Formula	Case	Functional	Remark	Lower limit of the base-10 logarithm of the rate of uptake on CoSi₂(111) relative to that on SiO₂ at 150 °C	Lower limit of the base-10 logarithm of the rate of uptake on CoSi₂(111) relative to that on SiO₂ at 250 °C	Lower limit of the base-10 logarithm of the rate of uptake on CoSi₂(111) relative to that on SiO₂ at 350 °C	Upper limit of log10 of the uptake rate on CoSi₂(111) over that on SiO₂ at 150 °C	Upper limit of log10 of the uptake rate on CoSi₂(111) over that on SiO₂ at 250 °C	Upper limit of log10 of the uptake rate on CoSi₂(111) over that on SiO₂ at 350 °C
bare CoSi2(111), ending in a Si-Co-Si trilayer versus amorphous SiO2 with 4.1 OH per nm²	initial uptake of RuO4 with no inhibitor, precursor at 10 Pa	transition-state theory on rev-vdW-DF2//r²SCAN+rVV10 (no better than guessing on published processes)	this method missed its lab check on sticking probabilities; first steps on ideal surfaces, not a film's selectivity; one patch of a glass that a learned potential made; the limits are for a further step that takes 1 s or no time; the slab has a lower form; this approach missed its lab check on selectivity; uptake on CoSi2(111) may be too high	12.2	10.7	9.6	24.7	23.1	21.9